Calculated properties

compound, symmetry, system, expt., theory, result
rock-salt HgSe, Fm-3m, under 1.5 GPa pressure, "HgSe (sphalerite, F-43m) at ambient pressure: density 8.25 g/cm³", r²SCAN, length of lattice vector a 5.709 Å; mass density 9.980 g/cc; average nearest-neighbor distance ⟨d_NN⟩ 2.854 Å; minimum first-shell coordination distance d_min of Se 2.854 Å; maximum first-shell Se–neighbour separation r_max 2.854 Å; (V − V_0)/V_0 -2.123 %
Zr4Ti4CuAg3, I4mm, -, -, r²SCAN, length of lattice vector a 4.917 Å; cell parameter along the c axis 18.56 Å; mass density 6.985 g/cc; average nearest-neighbor distance ⟨d_NN⟩ 2.823 Å
hexagonal AlAsHRb, P63mc, -, -, HSE06, length of lattice vector a 4.096 Å; cell parameter along the c axis 12.84 Å; mass density 3.354 g/cc; average nearest-neighbor distance ⟨d_NN⟩ 2.136 Å
triclinic ordered AgIn0.5Ga0.5Se0.5Te1.5, P1, "P1 chemical order, 67% hetero-pairs", -, r²SCAN, length of lattice vector a 6.320 Å; length of lattice vector b 6.376 Å; cell parameter along the c axis 7.543 Å; mass density 5.811 g/cc; average nearest-neighbor distance ⟨d_NN⟩ 2.599 Å
Sb3S3O2, I4/mmm, -, -, r²SCAN+D3(BJ), length of lattice vector a 3.819 Å; cell parameter along the c axis 41.09 Å; mass density 5.468 g/cc; average nearest-neighbor distance ⟨d_NN⟩ 2.330 Å; minimum first-shell coordination distance d_min of Sb 2.267 Å; maximum first-shell Sb–neighbour separation r_max 2.712 Å
hexagonal CsVCl3, P63/mmc, -, "a = 7.23, c = 6.03 Å (hexagonal, CsNiCl3 type)", r²SCAN, length of lattice vector a 7.253 Å; cell parameter along the c axis 6.193 Å; mass density 3.416 g/cc; average nearest-neighbor distance ⟨d_NN⟩ 2.723 Å
boron carbide (B13C2), -, -, "a = 5.633, c = 12.164 Å (rhombohedral, 300 K, X-ray diffraction); B6.5C (alloy, R-3m): density 2.44 g/cm³ (X-ray)", r²SCAN, length of lattice vector a 5.647 Å; cell parameter along the c axis 12.09 Å; mass density 2.456 g/cc; average nearest-neighbor distance ⟨d_NN⟩ 1.635 Å
tetragonal GeNiPtSi, P4mm, -, -, r²SCAN, length of lattice vector a 3.389 Å; cell parameter along the c axis 4.841 Å; mass density 10.59 g/cc; average nearest-neighbor distance ⟨d_NN⟩ 2.348 Å
trigonal Mo6NbTaTi, P312, -, -, r²SCAN, length of lattice vector a 7.737 Å; cell parameter along the c axis 2.806 Å; mass density 10.24 g/cc; average nearest-neighbor distance ⟨d_NN⟩ 2.724 Å; minimum first-shell coordination distance d_min of Mo 2.709 Å; maximum first-shell Mo–neighbour separation r_max 2.806 Å
orthorhombic Al6TiW2, C222, under 6 GPa pressure, -, r²SCAN, length of lattice vector a 4.817 Å; length of lattice vector b 8.317 Å; cell parameter along the c axis 6.737 Å; mass density 7.105 g/cc; average nearest-neighbor distance ⟨d_NN⟩ 2.598 Å; minimum first-shell coordination distance d_min of Ti 2.681 Å
rhombohedral LiO6Ti2Y, R3, -0.5% strain applied along the [11-20] axis, -, HSE06, length of lattice vector a 5.279 Å; cell parameter along the c axis 13.52 Å; mass density 4.408 g/cc; average nearest-neighbor distance ⟨d_NN⟩ 1.923 Å; minimum first-shell coordination distance d_min of Y 2.213 Å; maximum first-shell Y–neighbour separation r_max 2.364 Å
K2NiPbO4, P2/m, spins ferromagnetic, -, r²SCAN, length of lattice vector a 5.559 Å; length of lattice vector b 3.326 Å; cell parameter along the c axis 6.307 Å; mass density 6.070 g/cc; average nearest-neighbor distance ⟨d_NN⟩ 2.264 Å; lattice parameter β (conventional cell) 106.8 °
tetragonal Ta7Ti, P4/mmm, -, -, r²SCAN, length of lattice vector a 4.676 Å; cell parameter along the c axis 6.578 Å; mass density 15.17 g/cc; average nearest-neighbor distance ⟨d_NN⟩ 2.855 Å; minimum first-shell coordination distance d_min of Ti 2.865 Å; maximum first-shell Ti–neighbour separation r_max 2.865 Å
orthorhombic Ta3Ti2W3, Immm, +0.8% strain applied along the [001] axis, -, r²SCAN, length of lattice vector a 3.224 Å; length of lattice vector b 4.526 Å; cell parameter along the c axis 18.52 Å; mass density 14.62 g/cc; average nearest-neighbor distance ⟨d_NN⟩ 2.734 Å; minimum first-shell coordination distance d_min of W 2.690 Å
tetragonal BGaZr4, P4/mcc, under 5 GPa pressure, -, r²SCAN, length of lattice vector a 6.318 Å; cell parameter along the c axis 5.335 Å; mass density 6.946 g/cc; average nearest-neighbor distance ⟨d_NN⟩ 2.617 Å; minimum first-shell coordination distance d_min of Ga 2.668 Å; maximum first-shell Ga–neighbour separation r_max 2.842 Å
orthorhombic ordered Ta0.5Nb0.5N, Imm2, -, -, r²SCAN, length of lattice vector a 2.946 Å; length of lattice vector b 5.766 Å; cell parameter along the c axis 5.103 Å; mass density 11.56 g/cc; average nearest-neighbor distance ⟨d_NN⟩ 2.227 Å; minimum first-shell coordination distance d_min of N 2.227 Å
trigonal BiRb2SbSn2, P3m1, -, -, r²SCAN, length of lattice vector a 4.514 Å; cell parameter along the c axis 13.67 Å; mass density 5.087 g/cc; average nearest-neighbor distance ⟨d_NN⟩ 3.218 Å
orthorhombic AlCo3Mo2, Cmmm, under 6 GPa pressure, -, r²SCAN, length of lattice vector a 4.167 Å; length of lattice vector b 12.90 Å; cell parameter along the c axis 2.682 Å; mass density 9.113 g/cc; average nearest-neighbor distance ⟨d_NN⟩ 2.406 Å; minimum first-shell coordination distance d_min of Al 2.309 Å
trigonal CoPt2Si3Ti3, P3m1, biaxially strained by +2% in the (0001) plane, -, r²SCAN, length of lattice vector a 4.077 Å; cell parameter along the c axis 10.39 Å; mass density 7.515 g/cc; average nearest-neighbor distance ⟨d_NN⟩ 2.476 Å; minimum first-shell coordination distance d_min of Co 2.401 Å; maximum first-shell Co–neighbour separation r_max 2.655 Å
Pb3Ti2SnO9, Cm, -4.5% uniaxial strain along [001], -, r²SCAN, length of lattice vector a 10.06 Å; length of lattice vector b 5.705 Å; cell parameter along the c axis 6.631 Å; mass density 8.556 g/cc; average nearest-neighbor distance ⟨d_NN⟩ 2.032 Å; minimum first-shell coordination distance d_min of Sn 1.996 Å
monoclinic AgBi2GeTe4, P2/m, under 2 GPa pressure, -, PBEsol, length of lattice vector a 7.509 Å; length of lattice vector b 4.235 Å; cell parameter along the c axis 7.308 Å; mass density 8.379 g/cc; average nearest-neighbor distance ⟨d_NN⟩ 2.964 Å; average nearest-neighbor distance at the 6-coordinate Ge site 2.915 Å
tetragonal GeO4W, P4/mmm, under 12 GPa pressure, -, r²SCAN, length of lattice vector a 3.376 Å; cell parameter along the c axis 4.843 Å; mass density 9.640 g/cc; average nearest-neighbor distance ⟨d_NN⟩ 2.075 Å; minimum first-shell coordination distance d_min of W 2.074 Å; maximum first-shell W–neighbour separation r_max 2.074 Å
orthorhombic Cu6Ni, Fmmm, -, -, r²SCAN, length of lattice vector a 2.707 Å; length of lattice vector b 4.087 Å; cell parameter along the c axis 28.62 Å; mass density 9.230 g/cc
monoclinic Fe3Ni, P2/m, +2% strain applied along the [100] axis, -, PBEsol, length of lattice vector a 2.471 Å; length of lattice vector b 3.956 Å; cell parameter along the c axis 4.632 Å; mass density 8.427 g/cc; average nearest-neighbor distance ⟨d_NN⟩ 2.414 Å; minimum first-shell coordination distance d_min of Ni 2.425 Å